Within DFT (PBEsol), V_O in TaN(001)/a-SiO₂/TaN(001) with 4.0 additional O/nm² (at interface 2, 2.0 Å away from the last atomic plane of the electrode, bonded to 1×Si and 1×Ta, 8.0×10¹³ cm⁻²) (remark: one site in one model; in the electrode's N vacancy, the O ends in a void beside the site; not checked against measurements) is found to have an energy cost of moving oxygen from this site to an interstitial site deep in the electrode (negative when favourable) of 4.70 eV and a gettering energy of this site's O at pre-existing N vacancies in the electrode (negative = favorable) of 4.14 eV.